With r2SCAN+rVV10, we obtain for orthorhombic CuAlTeSe (P222$_1$) an energy of formation of -0.53 eV per atom.
Calculations on orthorhombic HfNbP (Pnma) with r²SCAN yield an energy of formation of -1.13 eV per atom.
With r²SCAN, we obtain for orthorhombic YGaAs$_2$ (Pna2$_1$) an energy of formation of -0.86 eV per atom.
Calculations on rhombohedral Y$_4$NiRh$_3$BiTe$_3$ (R3m) with r2SCAN+rVV10 yield an energy of formation of -1.11 eV per atom.
Calculations on tetragonal BeSiAs$_2$ (P-4m2) with r²SCAN yield an energy of formation of -0.29 eV per atom.
Calculations on tetragonal UCdPN (P4/nmm) with r²SCAN yield an energy of formation of -0.93 eV per atom.
With r2SCAN+rVV10, we obtain for CH2O2F2·HF (P-1) an energy of formation of -1.49 eV per atom.
Calculations on PbCuOSe (P4/nmm) with r²SCAN yield an energy of formation of -0.69 eV per atom.
With r²SCAN, we obtain for cubic Pb$_2$Dy$_2$O$_7$ (Fd-3m) an energy of formation of -2.34 eV per atom.
Measurements on PbTiO3 (tetragonal, P4mm) find a formation enthalpy of -1145.2 kJ/mol (298 K). With HSE06, we obtain for orthorhombic PbTiO$_3$ (Cmcm) an energy of formation of -2.34 eV per atom.
With r2SCAN+rVV10, we obtain for rhombohedral LiVMoO$_6$ (R3) an energy of formation of -2.32 eV per atom.
Calculations on hexagonal SrIn$_2$As$_2$ (P6$_3$/mmc) with r2SCAN+rVV10 yield an energy of formation of -0.80 eV per atom.
With r²SCAN, we obtain for cubic LiSc$_2$Au (F-43m) an energy of formation of -0.30 eV per atom.
Calculations on rhombohedral CoPtO$_3$ (R-3) with r²SCAN yield an energy of formation of -0.83 eV per atom.
Calculations on orthorhombic Cs$_2$FeO$_4$ (Pnma) with r²SCAN yield an energy of formation of -1.58 eV per atom.
Calculations on CuGaGeSiAsP3 (P1) with HSE06 yield an energy of formation of -0.27 eV per atom.
With r2SCANh, we obtain for InGa2N3 (Cc) an energy of formation of -0.46 eV per atom.
Calculations on hexagonal HfRuP (P-62m) with GGA-PBEsol yield an energy of formation of -1.14 eV per atom.
As measured, CdSe (P63mc) has a formation enthalpy of -32.6 kcal/mol (300 K). With r2SCAN+rVV10, we obtain for wurtzite CdSe (P6$_3$mc) an energy of formation of -0.73 eV per atom.
With r²SCAN, we obtain for Ba6SrCa2Al6O18 (R-3m) an energy of formation of -3.19 eV per atom.
Calculations on orthorhombic Pd$_4$H$_3$ (Cmmm) with r²SCAN yield an energy of formation of -0.06 eV per atom.
With r2SCAN+rVV10, we obtain for orthorhombic Be$_2$NOF$_5$ (P2$_1$2$_1$2$_1$) an energy of formation of -2.52 eV per atom.
With r²SCAN, we obtain for Cu2ZnTiS4 (I-4) an energy of formation of -0.90 eV per atom.
With r²SCAN, we obtain for Ge2Si (Cmcm) an energy of formation of 0.12 eV per atom.
Calculations on cubic PtInSb (F-43m) with r2SCAN+rVV10 yield an energy of formation of -0.45 eV per atom.
Calculations on Ra3Sn (Pnma) with r²SCAN yield an energy of formation of -0.40 eV per atom.
With HSE06, we obtain for rhombohedral MgAlCH (R-3m) an energy of formation of -0.13 eV per atom.
With HSE06, we obtain for ZnPtO2 (C2/m) an energy of formation of -0.75 eV per atom.
With r2SCAN+rVV10, we obtain for trigonal Ge$_2$SbO$_6$ (P-31m) an energy of formation of -1.66 eV per atom.
With r2SCAN+U, we obtain for tetragonal V$_2$O$_2$ClF (I4/m) an energy of formation of -2.43 eV per atom.
Calculations on tetragonal KNa$_2$PO$_4$ (P-42$_1$c) with r²SCAN yield an energy of formation of -2.35 eV per atom.
Calculations on TiTaW2C4 (R-3m) with r²SCAN yield an energy of formation of -0.35 eV per atom.